Ni2Cu3Zn (P4mm, #99) by r²SCAN (remark: the magnetic order is undecided) → maximum local magnetic moment 0.54 μB, J_s 0.00 T, abs(P(E_F)) 0.0 %, energy of the lowest non-ferromagnetic order relative to the ferromagnetic state -2 meV per magnetic atom